DFT results

Calculations on an O vacancy with 2 N in place of 2 O beside it near the interface of amorphous Al2O3 on bixbyite In2O3(001) (0.0 Å from interface 1, on the bixbyite In$_{2}$O$_{3}$ side) with HISS (remark: one site in one model; one charge is only metastable; the defect moves or rebonds away from this site; includes a wider rearrangement of the stack; the same calculation in HSE06 missed its lab check) yield a position of the +3/0 defect level above the bixbyite In$_{2}$O$_{3}$ valence band maximum of 3.57 eV and a position of the +2/+1 defect level above the bixbyite In$_{2}$O$_{3}$ valence band maximum of 4.70 eV.